monoclinic Li2SmTmSe4 (space group P2/m); r²SCAN; minimum lithium–selenium bond distance d_min 2.81 Å; minimum thulium–selenium bond distance d_min 2.83 Å; minimum samarium–selenium bond distance d_min 2.89 Å
Gd2(BO3)F3 (space group P21/c); r²SCAN; minimum boron–oxygen bond distance d_min 1.37 Å; minimum gadolinium–fluorine bond distance d_min 2.27 Å
tetragonal Ba3LaMg4 (space group P4/mmm); r²SCAN; minimum lanthanum–magnesium bond distance d_min 3.48 Å; minimum barium–magnesium bond distance d_min 3.75 Å
tetragonal Y5AuIn4 (space group P4/mmm); r²SCAN; minimum yttrium–gold bond distance d_min 3.09 Å; minimum yttrium–indium bond distance d_min 3.28 Å
tetragonal Sn5AsSe4 (space group I4/m); r2SCAN+rVV10; minimum tin–arsenic bond distance d_min 2.87 Å; minimum tin–selenium bond distance d_min 2.94 Å
tetragonal Y2Pd2Ag (space group P4/mbm); r²SCAN; shortest Pd–Pd bond length 2.81 Å; minimum yttrium–palladium bond distance d_min 2.82 Å; minimum palladium–silver bond distance d_min 2.99 Å
rhombohedral Ti2W5 (space group R-3m); r²SCAN; shortest W–W bond length 2.66 Å; minimum titanium–tungsten bond distance d_min 2.71 Å
triclinic Mn3F10 (space group P-1); r2SCAN+U; minimum manganese–fluorine bond distance d_min 1.70 Å
monoclinic RbLiMgO2 (space group C2/m); r²SCAN; minimum lithium–oxygen bond distance d_min 1.92 Å; minimum magnesium–oxygen bond distance d_min 1.97 Å; minimum rubidium–oxygen bond distance d_min 3.03 Å
orthorhombic Ti2AuZn6 (space group Cmmm); r²SCAN; shortest Zn–Zn bond length 2.38 Å; minimum gold–zinc bond distance d_min 2.56 Å; minimum titanium–zinc bond distance d_min 2.78 Å
monoclinic BaTh2S5 (space group P2_1/c); r2SCAN+rVV10; minimum thorium–sulfur bond distance d_min 2.75 Å; minimum barium–sulfur bond distance d_min 3.09 Å
hexagonal LaCo3CuC (space group P6/mmm); r²SCAN; minimum cobalt–carbon bond distance d_min 1.96 Å; minimum cobalt–copper bond distance d_min 2.53 Å; minimum lanthanum–cobalt bond distance d_min 2.86 Å; minimum lanthanum–copper bond distance d_min 2.96 Å
PdAuGa (space group P-62m); r²SCAN; minimum palladium–gallium bond distance d_min 2.54 Å; minimum gold–gallium bond distance d_min 2.68 Å
triclinic C22H18O8 (space group P-1); r2SCAN+rVV10; minimum hydrogen–oxygen bond distance d_min 0.97 Å; minimum carbon–hydrogen bond distance d_min 1.08 Å; minimum carbon–oxygen bond distance d_min 1.23 Å; shortest C–C bond length 1.38 Å
monoclinic Ba2InGa2Sb4 (space group C2/m); r2SCAN+rVV10; minimum gallium–antimony bond distance d_min 2.71 Å; minimum indium–antimony bond distance d_min 3.14 Å; minimum barium–gallium bond distance d_min 3.51 Å
monoclinic Co2F5 (space group Cc); r2SCAN+U; minimum cobalt–fluorine bond distance d_min 1.82 Å
Ag3Zn7 (space group C2/m); r²SCAN; minimum silver–zinc bond distance d_min 2.71 Å
tetragonal CoGaAlO4 (space group P4_1); r2SCAN+U; minimum gallium–oxygen bond distance d_min 1.86 Å; minimum aluminum–oxygen bond distance d_min 1.90 Å; minimum cobalt–oxygen bond distance d_min 2.05 Å
tetragonal TiCo2Ga5 (space group I4/mmm); r²SCAN; minimum cobalt–gallium bond distance d_min 2.38 Å; minimum titanium–gallium bond distance d_min 2.73 Å
rhombohedral BaSn(IO3)6 (space group R3); r²SCAN; minimum iodine–oxygen bond distance d_min 1.79 Å; minimum tin–oxygen bond distance d_min 2.03 Å; minimum barium–oxygen bond distance d_min 2.80 Å
hexagonal AcIr3Ge2 (space group P6/mmm); r²SCAN; minimum iridium–germanium bond distance d_min 2.52 Å; minimum actinium–germanium bond distance d_min 3.33 Å
monoclinic Ba3RhSn3 (space group C2/m); r²SCAN; minimum rhodium–tin bond distance d_min 2.67 Å; shortest Sn–Sn bond length 2.99 Å; minimum barium–rhodium bond distance d_min 3.45 Å; minimum barium–tin bond distance d_min 3.46 Å
tetragonal Sc3Pd12Cu (space group P4/mmm); r²SCAN; minimum palladium–copper bond distance d_min 2.72 Å; shortest Pd–Pd bond length 2.72 Å; minimum scandium–palladium bond distance d_min 2.79 Å
tetragonal Ca3Zn2In (space group P4/mmm); r²SCAN; minimum calcium–zinc bond distance d_min 3.16 Å; minimum calcium–indium bond distance d_min 3.32 Å
monoclinic KUGeO5 (space group C2/c); r2SCAN+U; minimum germanium–oxygen bond distance d_min 1.76 Å; minimum uranium–oxygen bond distance d_min 2.09 Å; minimum potassium–oxygen bond distance d_min 2.59 Å
Ba4BiBr3 (space group Cmmm); r2SCAN+rVV10; minimum barium–bromine bond distance d_min 3.35 Å; minimum barium–bismuth bond distance d_min 3.38 Å
cubic SrYIr4 (space group F-43m); r²SCAN; shortest Ir–Ir bond length 2.69 Å; minimum strontium–iridium bond distance d_min 3.16 Å; minimum yttrium–iridium bond distance d_min 3.16 Å
orthorhombic Ca6Pd5Sn (space group Immm); r²SCAN; minimum calcium–palladium bond distance d_min 3.02 Å; minimum calcium–tin bond distance d_min 3.15 Å
CaLa2MgCo (space group P4/mmm); r²SCAN; minimum lanthanum–cobalt bond distance d_min 2.65 Å; minimum magnesium–cobalt bond distance d_min 2.69 Å; minimum calcium–magnesium bond distance d_min 3.75 Å
cubic LiAg2Ge (space group Fm-3m); r²SCAN; minimum silver–germanium bond distance d_min 2.75 Å; minimum lithium–silver bond distance d_min 2.75 Å
tetragonal TiTaPt2 (space group P4/mmm); r²SCAN; shortest Pt–Pt bond length 2.79 Å; minimum titanium–tantalum bond distance d_min 2.79 Å
ZnMnS2 (space group P3m1); r²SCAN; minimum zinc–sulfur bond distance d_min 2.34 Å; minimum manganese–sulfur bond distance d_min 2.38 Å